Computed values

Within r²SCAN, an O atom (bonded to 3 In; 3.70 Å from the defect) at an O vacancy (charge 0; the missing O was bonded to 3 In and 1 Zn; nearest metals In at 1.8 Å, Zn at 2.4 Å, In at 2.6 Å, In at 2.7 Å and In at 3.0 Å) in amorphous InZnO_x (In/Zn = 5/1) (remark: such values missed their lab check; a learned potential made the glass; it may ionize in a larger cell) is found to have a quadrupole coupling C_Q of ¹⁷O of 5.65 MHz and a field-gradient asymmetry η of 0.68. Within LAK on r²SCAN geometries, an O atom (bonded to 1 In and 3 Zn at 1.90 to 2.18 Å) in a-InGaZnO (In:Ga:Zn = 1:3:6) (defect-free, quenched sample 3) (remark: such values missed their lab check; a learned potential made the glass) is found to have a quadrupole coupling C_Q of ¹⁷O of 2.83 MHz. An O atom (bonded to 3 In and 1 Zn; 3.84 Å from the defect) at interstitial H (charge +1; as a hydroxyl; nearest metals Zn at 2.5 Å, In at 2.5 Å, In at 2.7 Å, In at 2.7 Å and In at 2.8 Å) in amorphous InZnO_x (In/Zn = 1/2) was studied in r²SCAN (remark: such values missed their lab check; a learned potential made the glass), where its quadrupole coupling C_Q of ¹⁷O equals 1.61 MHz and its field-gradient asymmetry η equals 0.21. Within HSE06 on r²SCAN geometries, an O atom (bonded to 4 In at 2.11 to 2.59 Å) (the higher in coupling of 2 such) in In2O3 with an amorphous structure (defect-free, quenched sample 4) (remark: such values missed their lab check; a learned potential made the glass) is found to have a quadrupole coupling C_Q of ¹⁷O of 3.99 MHz.